DFT results

Sc4Ir7Si6 (Im-3m), element: Sc by r²SCAN → principal EFG component V_zz at Sc 7.39 10²¹ V/m², EFG asymmetry parameter η at Sc 0.00, absolute value of C_Q for ⁴⁵Sc 39.30 MHz, highest ⁴⁵Sc NQR frequency 8.42 MHz